Within r²SCAN+rVV10, Ag1 As3 Sn2 in Cc is found to have an Ag 4d orbital occupancy per atom of 9.8, an E_F-referenced center of mass of the occupied Ag 4d partial DOS of -4.62 eV, a Sn 5s orbital occupancy per atom of 1.3, an E_F-referenced center of mass of the occupied Sn 5s partial DOS of -8.39 eV, a Sn 5p orbital occupancy per atom of 2.2 and an As 4s orbital occupancy per atom of 1.7.
Within r2SCAN meta-GGA, Al2 Cr1 Cu1 Ir2 Ti2 in P-4m2 is found to have a N_3d(E_F) of Ti in states/(eV·Ti atom) of 0.32, a N_3d(E_F) of Cr in states/(eV·Cr atom) of 0.71, a N_5d(E_F) of Ir in states/(eV·Ir atom) of 0.12, a N_3d(E_F) of Cu in states/(eV·Cu atom) of 0.051 and a N_3p(E_F) of Al in states/(eV·Al atom) of 0.062.
Bi1 Cs3 O6 Sb2 in P-3m1 was studied in r2SCAN meta-GGA, where its electron effective mass m_n* (density of states) equals 0.70 mₑ, its effective density of states for electrons at room temperature equals 1.5e+19 cm^-3, its E_CB2 − E_CB1 equals 0.00 eV, its effective mass of a hole (m*_h) equals 0.40 mₑ, its hole DOS effective mass equals 0.38 mₑ and its hole effective density of states (Nv) at room temperature equals 5.9e+18 cm^-3.
LiTlSnTe2 in C2/m was studied in r²SCAN+rVV10, where its E_form equals -0.52 eV per atom.
Within r²SCAN+U, Cr2 Hg1 O14 P4 in P-1 is found to have an energy separation to the next valence band of the same spin of 0.30 eV.
Within r²SCAN+rVV10, C₁₀H₃₀N₄NiO₆ in P-1 is found to have a magnetization of 0.059 T.
Cs1 Dy1 S2 in P6₃/mmc was studied in r²SCAN+rVV10, where its shear modulus equals 28.8 GPa, its Young's modulus E equals 72.0 GPa, its negative ratio of transverse to axial strain equals 0.25, its calculated density equals 5.25 g/cm^3, its bulk modulus B equals 48.2 GPa and its elastic anisotropy (universal index) equals 0.03.
Cl6 Na2 Pb1 Sr1 in R3 was studied in HSE06 hybrid DFT, where its theoretical band-gap energy equals 5.30 eV.
Within r2SCAN meta-GGA, LiMn4N4 in I4/m is found to have a mean atomic volume of 10.4 Å3/atom.
Within r2SCAN meta-GGA, Ga3 Mg5 Sr2 in P-4m2 is found to have an average Bader volume of Sr of 21.8 Å^3, an average Bader volume of Mg of 22.6 Å^3 and an average Bader volume of Ga of 32.5 Å^3.
Rb3 Se8 Sn1 Y3 in R-3m was studied in r²SCAN+rVV10, where its d_NN(Sn–Se) equals 2.76 Å, its d_NN(Y–Se) equals 2.85 Å and its d_NN(Rb–Se) equals 3.41 Å.
K3 Mg2 Na1 Sn2 in Pm was studied in r²SCAN + SOC, where its valence-band spin-splitting energy equals 0.00 meV and its conduction-band spin splitting equals 10 meV.
Within r²SCAN+U+rVV10, Cl6 Fe1 in P-1 is found to have a Fe 3d orbital occupancy per atom of 5.8, a centroid of the occupied Fe 3d PDOS (E_VBM = 0) of -6.11 eV, a Cl 3p orbital occupancy per atom of 5.2 and a centroid of the occupied Cl 3p PDOS (E_VBM = 0) of -2.18 eV.
Within r2SCAN meta-GGA, Ca2LaSi6 in P6/mmm is found to have an interband imaginary permittivity ε″ at 0.5 eV of 95, an interband imaginary permittivity ε″ at 0.75 eV of 60, an interband imaginary permittivity ε″ at 1 eV of 46, an interband imaginary permittivity ε″ at 1.25 eV of 31, an interband imaginary permittivity ε″ at 1.5 eV of 16 and an interband imaginary permittivity ε″ at 2 eV of 6.5.
Within r2SCAN meta-GGA, Ba6 Ga4 O15 Y2 in P2/c is found to have an electron effective mass m* of 0.50 mₑ.
Within r²SCAN+U shifted to the HSE06 gap, Ni1 O6 Os1 Sr1 in P312 is found to have a theoretical blueshift of the absorption onset from the bandgap of 0.04 eV, a lowest photon energy with direct absorption coefficient α_dir ≥ 10 μm⁻¹ of 1.79 eV, an optical absorption coefficient for vertical transitions at a wavelength of 589 nm of 15 per μm and a limiting efficiency of a 0.5-micrometre-thick solar cell based on the direct absorption spectrum of 31.2 %.
La1 Rh4 Sn2 Y1 in P-6m2 was studied in r2SCAN meta-GGA, where its N_5d(E_F) of La in states/(eV·La atom) equals 0.55, its N_4f(E_F) of La in states/(eV·La atom) equals 0.053, its N_4d(E_F) of Y in states/(eV·Y atom) equals 0.53, its N_4d(E_F) of Rh in states/(eV·Rh atom) equals 0.39, its N_5s(E_F) of Sn in states/(eV·Sn atom) equals 0.030 and its N_5p(E_F) of Sn in states/(eV·Sn atom) equals 0.42.
Within r2SCAN meta-GGA, Hf8FeZn2 in C2/m is found to have a N(E_F) of 0.59 per eV per atom.
Ir1 Mn3 Si1 in P2₁3 was studied in r2SCAN meta-GGA, where its bulk modulus K equals 147 GPa.
Within r2SCAN meta-GGA, Ag9 In2 Sr3 in Immm is found to have an average Bader volume of Sr of 19.8 Å^3, an average Bader volume of Ag of 24.4 Å^3 and an average Bader volume of In of 24.3 Å^3.
Within r²SCAN+U, Cd2 Fe1 Np1 O6 in P-1 is found to have an electron effective mass m_n* (density of states) of 2.4 mₑ, an effective density of states for electrons at room temperature of 9.3e+19 cm^-3, an energy offset of the next same-spin conduction band of 0.18 eV, an exchange splitting between the conduction band minima of the two spin channels of 0.23 eV, an effective mass of a hole (m*_h) of 4.6 mₑ and a hole DOS effective mass of 2.9 mₑ.
C₁₀H₁₀BrO₅P in P-1 was studied in r²SCAN+rVV10, where its second-order elastic constant C11 equals 63.1 GPa, its second-order elastic constant C12 equals 11.4 GPa, its second-order elastic constant C13 equals 21.7 GPa, its second-order elastic constant C22 equals 17.7 GPa, its second-order elastic constant C23 equals 12.2 GPa and its second-order elastic constant C33 equals 25.5 GPa.
Within r2SCAN meta-GGA, Ir6 O18 Sr5 in Im-3 is found to have an E_form of -1.58 eV per atom.
Ga1 Ge3 Pd4 Y2 in P-4m2 was studied in r2SCAN meta-GGA, where its Ga 4p orbital occupancy per atom equals 2.2, its E_F-referenced center of mass of the occupied Ga 4p partial DOS equals -3.38 eV, its Ge 4s orbital occupancy per atom equals 1.4, its E_F-referenced center of mass of the occupied Ge 4s partial DOS equals -9.22 eV, its Ge 4p orbital occupancy per atom equals 2.9 and its E_F-referenced center of mass of the occupied Ge 4p partial DOS equals -3.42 eV.
LiPbWF8 in I-4 was studied in HSE06 hybrid DFT, where its largest unsigned sphere-projected magnetic moment among tungsten sites equals 0.50 μB.
Au1 Pt4 Sb3 Sr2 in P-4m2 was studied in r2SCAN meta-GGA, where its mean atoms-in-molecules (AIM) charge on Sr equals 1.47 e, its mean atoms-in-molecules (AIM) charge on Pt equals -0.93 e, its mean atoms-in-molecules (AIM) charge on Au equals -0.37 e and its mean atoms-in-molecules (AIM) charge on Sb equals 0.38 e.
C14H6Br2S4 in P21/c was studied in r²SCAN+rVV10 shifted to the HSE06 gap, where its theoretical blueshift of the absorption onset from the bandgap equals 0.15 eV, its lowest photon energy with direct absorption coefficient α_dir ≥ 10 μm⁻¹ equals 2.53 eV, its optical absorption coefficient for vertical transitions at a wavelength of 589 nm equals 0.00 per μm and its limiting efficiency of a 0.5-micrometre-thick solar cell based on the direct absorption spectrum equals 9.7 %.
K3Ac3HfS8 in R-3m was studied in r²SCAN+rVV10, where its Hf-site V_zz equals 2.51 ×10²¹ V/m², its asymmetry parameter of the electric field gradient at Hf equals 0.00, its modulus of the hafnium nuclear quadrupole coupling e²Qq/h equals 205 MHz and its highest pure quadrupole resonance frequency of hafnium equals 43.8 MHz.
Within r2SCAN meta-GGA, LaMg3 in P63/mmc is found to have a modulus of the magnesium nuclear quadrupole coupling e²Qq/h of 3.59 MHz and a highest pure quadrupole resonance frequency of magnesium of 0.956 MHz.
Ti5TaCo4 in P4/mmm was studied in r2SCAN meta-GGA, where its theoretical band-gap energy equals 0.00 eV.
Within r2SCAN meta-GGA, Si3 Y5 in I4/mcm is found to have a bulk modulus B of 66.7 GPa.
Cd1 Cu2 S2 Se2 Sn1 in Fmm2 was studied in r2SCAN meta-GGA, where its bulk modulus K equals 66 GPa.